Calculated properties

compound	symmetry	measured	method	remark	elastic constant C11 [GPa]	elastic constant C12 [GPa]	elastic constant C13 [GPa]	elastic constant C33 [GPa]	elastic constant C44 [GPa]	elastic constant C66 [GPa]
cubic rubidium	No. 229	C11 = 2.96 GPa (cubic, single crystal, 170 K), C12 = 2.44 GPa (single crystal, 298 K), C44 = 1.7 GPa (bcc, 298 K)	RPBE	from a calculation that gave no moduli	2.7	2.2	2.2	2.7	1.8	1.8